CdZnS2 (space group Pmc21), (110) surface, 10.2 Å film by HISS => computed direct gap E$_{g}$,dir 3.279 eV
Zr$_{2}$AuGe$_{2}$ (space group P4/mbm), (100)-oriented surface, 3.4 Å thick film by r2SCAN+SOC => mean density of states in a window of roughly ±0.2 eV centred on E$_{F}$ 0.797 states/eV per atom
Cd2HgSSe2 (space group P3m1), (11-20) surface, 10.6 Å film by LDA => surface energy per unit area 0.40 J/m²
Sn2HgSeTe2 (space group C2) by PBEsol => unit-cell edge length a 7.376 Å, b-axis lattice constant 13.01 Å, lattice parameter c 4.348 Å, theoretical density 7.606 g/cm3, average nearest-neighbor distance ⟨d$_{NN}$⟩ 2.962 Å, mean nearest-neighbour (NN) distance of mercury for a coordination number of 6 3.052 Å
LaScZn$_{8}$Ga$_{4}$ (space group C2/m) by HSE06 => formation enthalpy -0.29 eV per atom
AuAgCuIn$_{3}$ (space group C2/m) by vdW-DF-cx (remark: doubtful: it includes the strain energy of another functional's geometry) => formation enthalpy 0.00 eV per atom
Y3In3Se5S (space group Cm) by LDA (remark: doubtful: it includes the strain energy of another functional's geometry) => formation enthalpy -1.31 eV per atom
ZrCo$_{4}$Au (space group F$\bar{4}$3m), Ir$_{\mathrm{Co}}$ defect, on 1 of 16 sublattice sites by HSE06 => mean density of states in a window of roughly ±0.4 eV centred on E$_{F}$ 0.319 states/eV per atom, spin polarisation near the Fermi level -7.80 %, maximum spin magnetic moment on a single atom 2.115 μ_B
ZrTa$_{3}$C$_{4}$ (space group C2/m), W$_{\mathrm{Ta}}$ defect (site 1 of 2), 16.7% W substitution by SCAN => mean density of states in a window of roughly ±0.4 eV centred on E$_{F}$ 0.309 states/eV per atom
Mn$_{2}$Fe$_{2}$Ni (space group Cm) by PBEsol => unit-cell edge length a 4.204 Å, b-axis lattice constant 2.427 Å, lattice parameter c 10.05 Å, theoretical density 9.165 g/cm3, average nearest-neighbor distance ⟨d$_{NN}$⟩ 2.372 Å, mean nearest-neighbour (NN) distance of nickel for a coordination number of 12 2.455 Å
MgBi2O6 (space group P42/mnm), Co substituting for Bi, 1 in 8 by r2SCAN => net μ$_{spin}$ per cell 2 μ_B, maximum spin magnetic moment on a single atom 1.230 μ_B
Pb5SSe3Te (space group Cm), neutral Se vacancy (site 2 of 3), 30-atom cell, from the pure elements by r2SCAN+rVV10 (remark: doubtful) => defect formation enthalpy ΔH$_{f}$ 2.44 eV
MnFe$_{5}$Ni$_{6}$ (space group C2/m) by MEAM (force field) => lowest Γ-point phonon frequency excluding acoustic modes (imaginary reported as negative) 48.09 cm-1
Ta5W6Mo (space group Immm), (001) surface, 20.3 Å film by PBEsol => mean density of states in a window of roughly ±0.2 eV centred on E$_{F}$ 0.646 states/eV per atom
YCo4Sn6 (space group I-42m) by MACE-MPA-0 (machine-learned potential) => G$_{VRH}$ 46.26 GPa, E$_{Hill}$ 120.3 GPa, elastic constant C$_{11}$ 182.7 GPa, elastic constant C$_{12}$ 47.96 GPa, elastic constant C$_{13}$ 67.78 GPa, elastic constant C$_{33}$ 170.2 GPa
CsBeF3 (space group P212121), (100) surface, 9.6 Å film by HSE06 => electron affinity 0.58 eV
Ba$_{3}$In$_{2}$O$_{4}$S$_{2}$ (space group I4/mmm), neutral V$_{\mathrm{S}}$ defect, supercell size: 33 atoms by r2SCAN+rVV10 => net μ$_{spin}$ per cell 0.000 μ_B, maximum spin magnetic moment on a single atom 0.000 μ_B
CoTeO$_{3}$ (cobalt tellurite) (space group Pnma) by N12 (remark: not the ground state) => maximum spin magnetic moment on a single atom 2.507 μ_B
Ni2Sn3, (0001) film, about 12 Å thick by HSE06 => computed energy gap 0.00 eV
SrBiO$_{3}$, (11$\bar{2}$0)-oriented film, about 12 Å thick, orientation given in the ordered crystal's axes, with selenium in place of the outermost oxygen by r2SCAN => ionization potential (IP) 6.41 eV
IrPdCoNiSi2 (space group Pmm2) by SevenNet-l3i5 (machine-learned potential) => G$_{VRH}$ 59.07 GPa, E$_{Hill}$ 163.9 GPa, energy of mixing ΔE$_{mix}$ (reference states: IrPdNi$_{2}$Si$_{2}$ and IrPdCo$_{2}$Si$_{2}$, both in space group P4mm) -5.777 meV/atom, Poisson's ratio (Voigt–Reuss–Hill average) 0.388, longitudinal acoustic velocity (polycrystalline average) 5.575 km s⁻¹, speed of sound (shear waves, polycrystal) 2.389 km s⁻¹
β-digallium triselenide, Co$_{\mathrm{Ga}}$ defect (site 2 of 2), on 1 of 12 sublattice sites by LDA (remark: doubtful: it includes the strain energy of another functional's geometry) => ΔE$_{sub}$ 2.42 eV
In$_{2}$GaPSb$_{2}$ (space group I$\bar{4}$m2), (100)-oriented surface, 10.9 Å thick film by r2SCAN => ionization potential (IP) 4.72 eV
Co3Si7 (space group Im-3m) by rMGGAC => computed max. energy gap near E$_{F}$ 0.380 eV, computed occupied-unoccupied gap 0.380 eV
Cs2CuAuI6 (space group I4/mmm), neutral I vacancy (6-fold site), 30-atom cell by r2SCAN+D4 => net μ$_{spin}$ per cell 1 μ_B, maximum spin magnetic moment on a single atom 0.302 μ_B
Co$_{2}$Sn$_{3}$ (space group P6$_{3}$/mmc) by optB88-vdW => computed energy gap 0.00 eV
Ca$_{12}$Sn$_{3}$SiO$_{4}$ (space group Im$\bar{3}$m) by MACE-MPA-0 (machine-learned potential) => average volume per atom 22.8 Å^3/atom
MgAgPdAl$_{2}$ (space group P$\bar{1}$) by rSCAN => mean density of states in a window of roughly ±0.4 eV centred on E$_{F}$ 0.253 states/eV per atom
Ir$_{5}$Rh (space group Amm2), (110)-oriented surface, 3.5 Å thick film by PBEsol => mean density of states in a window of roughly ±0.2 eV centred on E$_{F}$ 1.530 states/eV per atom
La$_{6}$In$_{2}$GaGe (space group F222) by LDA => mean density of states in a window of roughly ±0.4 eV centred on E$_{F}$ 0.850 states/eV per atom
Pt2In3 (space group P-3m1), Y substituting for In (11-fold site), 1 in 18 by r2SCAN (remark: doubtful) => ΔE$_{sub}$ -1.50 eV
MgZrNi2Bi2 (space group I-42d), (110) surface, 10.9 Å film by vdW-DF3-opt2 => workfunction 4.20 eV